Calculated properties

r2SCAN meta-GGA run on Ti3Si (space group P42/n) finished: ρ_calc = 4.35 g/cc, decomposition energy (negative if stable) = 8 meV atom⁻¹, atomisation energy per atom = 5.21 eV per atom, DOS at the Fermi level = 0.69 per eV per atom